DFT results

[r²SCAN on HSE06 geometries] alpha-quartz germanium(IV) oxide (space group P3121, #152), vacant O site adjacent to a vacant O site, charge +1, spin 1/2, about C1 symmetry, nucleus: Ge with 3 O at 1.76 to 1.77 Å and 1 Ge at 2.56 Å, 2.56 Å from the atom with the most spin (remark: this charge is never the stable one): nuclear quadrupole coupling constant C_Q of ⁷³Ge = 24.0 MHz, spin-up minus spin-down electron count in the atom's Voronoi cell = 0.181 electrons
[LAK on r²SCAN geometries] amorphous In-Ga-Zn oxide (In:Ga:Zn = 3:1:1), O atom (bonded to 3 In; 2.69 Å from the defect) at an O vacancy (charge 0; the missing O was bonded to 2 In, 1 Ga and 1 Zn; nearest metals In at 1.4 Å, Ga at 1.7 Å, Zn at 2.5 Å, In at 2.5 Å and In at 3.7 Å) (remark: such values missed their lab check; a learned potential made the glass): C_Q (e²qQ/h) of ¹⁷O = 5.22 MHz
[r²SCAN+rVV10] clean anatase TiO2(101) surface, etch step CH2F2(g) → CH2F (on 1 O and 1 Ti) + F (on 1 Ti) (CH2F2 breaking its C-F bond), periodic slab with a lateral area of 1.16 nm²: ΔZPE‡ (relative to the adsorbed state) = -0.04 eV, ZPE(TS) − ZPE(separated reactants) = -0.01 eV, zero-point energy correction to the adsorption energy prior to reaction = 0.02 eV, zero-point vibrational energy (ZPVE) contribution to the reaction energy from isolated reactants to product = 0.02 eV
[HSE06] monoclinic HfO2 (space group P21/c), interstitial C, net spin 1 μB at charge +3 and 0 μB at charge +2, in a metastable form at charge +2 (remark: one charge is never the lowest (negative U); such values missed their lab check): Franck–Condon relaxation energy in charge state +3 after a vertical transition from charge state +2 = 1.87 eV, S_HR in charge state +3, from the geometry of charge state +2 = 49, effective mode energy in charge state +3, one-dimensional +3/+2 configuration coordinate = 34 meV, Franck–Condon relaxation energy in charge state +2 after a vertical transition from charge state +3 = 1.86 eV, S_HR in charge state +2, from the geometry of charge state +3 = 44, effective mode energy in charge state +2, one-dimensional +3/+2 configuration coordinate = 39 meV
[r²SCAN-D4/SMD//B3LYP-D4] HF-mediated Y–O bond scission in the Y2O3 model cluster YF2(H2O)-OY(OH)2(H2O) in water, 3 extra explicit H2O, [etchant] = 1 M, incoming ligand coordinates to the metal first (remark: this method missed its lab check; includes the metal's uptake of water; the metal may hold too few waters; forms with a further bridge, which can be much lower, were left out): free energy of the pre-reaction complex with respect to the isolated reactants at 25 °C = -108.4 kJ/mol, G_rel of the 1st TS (forming Y–F bond, 25 °C, zero at separated reactants) = -88.1 kJ/mol, free-energy difference at 25 °C (first intermediate, with the bond intact and a non-water entering group attached to the metal, minus separated reactants) = -119.9 kJ/mol, free energy of intermediate 2, with the bond unbroken and a new non-aqua ligand on the metal centre, relative to the isolated reactants at 25 °C = -83.1 kJ/mol, ΔG(TS3, Y–O cleavage) vs. separated reactants at 25 °C = -80.6 kJ/mol, ΔG_PC relative to isolated reactants (T = 25 °C) = -93.3 kJ/mol
[ωB97X-D3(BJ)] the reactant complex of the gas-phase oxidative addition RhCl(PF3)2 + H2O → RhH(OH)Cl(PF3)2, singlet: entropy change from the isolated reactants at 298 K and 1 bar = -140.7 J/(mol K), Σq_Hirshfeld (atoms of reactant 1) = -0.16 e
[r2SCAN] elemental silicon (space group Fd-3m, #227), V on Si's site at the 90° Shockley partial, Burgers vector 1/6⟨112⟩, line along ⟨110⟩, glide plane (111), core structure: glide set, with the double-period reconstruction, one defect per 15.4 Å of line: nearest-neighbor distance of V at the dislocation core, charge state -1 = 2.32 angstrom, Löwdin charge on V at the dislocation core in charge state -1 = 0.64 e, Hirshfeld moment on the V atom at the dislocation core (q = -1) = 1.77 Bohr magnetons, distance of the lowest-energy site from the dislocation core centre, charge state -1 = 0.2 angstrom, percentage excess in Voronoi volume, in the pristine core, at its preferred site in charge state -1 = 2.3 %
[a mean-field microkinetic model on rev-vdW-DF2 (worse than guessing on published processes)] thermal ALD of Ru on Ru(0001) from Ru(C6H6)(tmm), then N2H4, doses: 10 Pa for 2 s then 100 Pa for 10 s, with 5 s purges, tmm: trimethylenemethane (remark: this model missed its lab check; the model has no sink for the precursor's carbon, so any that stays limits growth; rests on which adsorbates are assumed to crowd each other; the precursor may go on decomposing, so the real window may end far lower; the film may be impure): lower limit of the ALD temperature window (scanned from 50 to 400 °C) = 325 °C
[PBEsol ΔSCF on r²SCAN geometries] monoclinic HfO2(001) between TiN(111) electrodes, Hf atom (bonded to 6 O at 1.99 to 2.36 Å; 2.7 Å into the monoclinic HfO2(001) from the electrode's outer plane) in a stack (remark: atoms' shifts narrowly missed their lab check; one small model of the interface; a final state screened by an electron from the metal, up to 1 eV under the poorly screened one; the oxide's binding energies are probably too high): ΔBE (Hf 4f, Fermi-referenced solid minus vacuum-referenced HfF4 gas) = -8.75 eV
[rev-vdW-DF2] CH2OH on Si-terminated hexagonal MoSi2(10-11) (remark: the surface itself rearranges): closest C(ads)–Si(surf) contact = 1.93 angstrom, closest O(ads)–Mo(surf) contact = 2.32 angstrom, length of the C–H bond in the adsorbed state = 1.10 angstrom, length of the C–O bond in the adsorbed state = 1.45 angstrom, length of the O–H bond in the adsorbed state = 0.99 angstrom
[r²SCAN+rVV10] HfO2 (polar orthorhombic, Pca2_1) co-doped with Y on 12.5% and Ce on 6.25% of cation sites, with charge-compensating vacancies on 3.12% of the O sublattice, relaxed lattice parameters and positions (zero stress), one Hf26Y4Ce2O62 SQS, no configurational averaging (remark: the polar phase is strongly distorted): mass density ρ = 9.519 g/cm3, effective frequency of the polar phonons = 267 cm^-1
[r²SCAN+rVV10] Mo(110), with half a layer of O in threefold hollows (2×1), surface Mo atom (bonded to 2 O and 10 Mo, and to Cl of the adsorbate; 1.1 Å below the adsorbate-free surface's top heavy atom; one of 2 alike) beside the adsorbed product of the step TiCl4 → TiCl3* + Cl*, coverage 0.89 per nm² (remark: the product may have lower forms): shortest Mo-O bond distance = 2.03 angstrom, longest Mo-O bond distance = 2.07 angstrom, minimum bond distance r_min(Mo–Mo) = 2.61 angstrom, longest Mo-Mo bond distance = 3.18 angstrom, r(Mo_surf–Cl_ads) = 2.80 angstrom
[ωB97X-D3(BJ)] the gas-phase reaction Ru(dmpd)2 + Si(OH)4 → Ru(OSi(OH)3)(dmpd) + Hdmpd, second reactant: a molecular model of a silanol, in a model with no Si-H; surface modeled: silica; Hdmpd: 2,4-dimethyl-1,3-pentadiene, dmpd: 2,4-dimethylpentadienyl: H–C internuclear separation for the new bond in the second-listed product = 1.10 angstrom, Mayer bond order between the newly bonded H and C atoms in the second product = 0.96
[ωB97X-D3(BJ)] gaseous SiMe2(OH)⁺, singlet, cation of: hydroxodimethylsilicon: Hirshfeld partial charge on silicon = 0.76 e, Hirshfeld charge q(CH3) of each methyl ligand = 0.11 e, Hirshfeld partial charge of the OH fragment = 0.01 e
[r²SCAN on r²SCAN+rVV10 geometries] TMS-functionalized α-cristobalite SiO2(101) with 2.4 O-TMS and 2.4 OH per nm², Xe atom (no bond to the surface) of reacted XeF2 (split into Xe (with no bond to the surface), F (on Si) and CH3F (with CH3 from the slab, with no bond to the surface)), surface coverage 0.61 nm⁻² (remark: one of several forms of this termination; other products may be lower): Bader charge on Xe in the ground state = 0.03 e, Q_Bader of Xe (final state, incl. core-hole charge) = 0.94 e, change in adsorbate Bader electron population from the ground state to the core-hole state (overestimates electron transfer) = 0.08
[rev-vdW-DF2//r²SCAN+rVV10] clean Ni(110) surface after uptake of 2.9 H atoms/nm², reaction H(g) → H(surface), lateral cell area of 0.68 nm² (remark: r2SCAN+rVV10 missed its lab check; its electronic state is in doubt): coverage-averaged reaction energy, 0 → this coverage = -2.84 eV
[LDA on r²SCAN geometries] Ge (space group Fd-3m), intrinsic stacking fault on (111), with 10×10²⁰ free electrons per cm³ (remark: not checked against measurements): fault energy per unit area = 55.0 mJ/m²
[r²SCAN + T-matrix and Boltzmann transport] zinc-blende indium monophosphide (space group F-43m, #216), S substitutional on P, N_defect = 1e20 cm^-3, charge state +1, free-carrier scattering omitted (remark: this method missed its lab check on dopants that give free carriers; the defect's scattering is probably a little low): lattice thermal conductivity κ_L at 300 K for a boundary mean free path of 20 nm = 4.65 W/m-K, lattice thermal conductivity κ_L at 300 K for a boundary mean free path of 100 nm = 12.1 W/m-K, lattice thermal conductivity κ_L at 300 K for a boundary mean free path of 1000 nm = 27.8 W/m-K
[r²SCAN with semicore states] In-Ga-Zn oxide (amorphous, 1:3:6 metal atomic ratio), Zn atom (bonded to 4 O at 1.93 to 2.01 Å), defect-free quenched configuration #2 (remark: such values missed their lab check; a learned potential made the glass): ⁶⁷Zn C_Q = 29.9 MHz
[transition-state theory on r²SCAN+rVV10] bare Cu(111) slab, dichlorobis(cyclopentadienyl)hafnium adsorbed on a full inhibitor layer of acetylacetone (enol) (bound by Hacac → C5H7O2* + ½ H2; 2.7 per nm²), lateral cell area: 1.48 nm² (remark: not checked against measurements; the inhibitors move aside, over an unknown barrier; with estimated vibrations): activation energy for molecular desorption from the Arrhenius equation at 250 °C = 0.73 eV, log10 A (s⁻¹), molecular desorption, 250 °C = 17.6, log10 of the rate coefficient for molecular desorption in s⁻¹ at 150 °C = 9.0, log10 of the rate coefficient for molecular desorption in s⁻¹ at 250 °C = 10.7, log10 of the rate coefficient for molecular desorption in s⁻¹ at 350 °C = 11.8
[transition-state theory on PBE0-D3(BJ)] gas-phase reaction MoCpH(CO)3 + H2 → MoH2(CO)3 + CpH (remark: not checked against measurements; the saddle lies below the separated products; oxidative addition wasn't searched): log10(k′/s⁻¹), with k′ the pseudo-first-order rate constant at 100 Pa co-reactant and 200 °C = -24.6, log10(k′/s⁻¹), with k′ the pseudo-first-order rate constant at 100 Pa co-reactant and 300 °C = -18.6, log10(k′/s⁻¹), with k′ the pseudo-first-order rate constant at 100 Pa co-reactant and 400 °C = -14.6
[r2SCAN] In-Ga-Zn oxide (amorphous, 4:2:3 metal atomic ratio), O atom (bonded to 3 In; 3.73 Å from the defect) at interstitial H (charge +1; as a hydroxyl; nearest metals Ga at 2.4 Å, Zn at 2.5 Å, In at 2.5 Å, Zn at 2.7 Å and In at 2.7 Å) (remark: such values missed their lab check; a learned potential made the glass): C_Q (e²qQ/h) of ¹⁷O = 5.79 MHz, quadrupole asymmetry parameter η = 0.28
[LDA] TiO2 (rutile), (101) film strained 25% of the way to the lattice of WO2, space group P21/c, the ideal rutile cell's axes (remark: not checked against measurements; its symmetry isn't settled): unit-cell edge length a = 4.558 angstrom, lattice parameter b = 4.629 angstrom, length of lattice vector c = 2.910 angstrom, volume per formula unit = 30.69 Å3, largest deviation of α, β or γ from 90° = 1.0 degrees
[B2GP-PLYP-D3(BJ)//ωB97X-D3(BJ)] the gas-phase dissociative ionization e⁻ + Te(iPr)F → TeF⁺ + iPr + 2 e⁻ (remark: not checked against measurements): thermochemical threshold E_th(0 K) = 11.25 eV